DFT results

- WSiC$_{2}$ (space group P6$_{3}$mc, #186), Nb on the W site, substituted fraction x = 1/8: DFT (PBE) unit cell dimension a 3.121 Å, lattice parameter c 11.25 Å, ⟨d⟩ from the doped site to its 4 NNs 2.131 Å, volume change per atom 0.746 %
- Ag2Ni3Sn2 (space group C2/m): MACE-MPA-0 (machine-learned potential) Hill shear modulus 21.72 GPa, isotropic Young's modulus in the Voigt–Reuss–Hill (VRH) scheme 59.31 GPa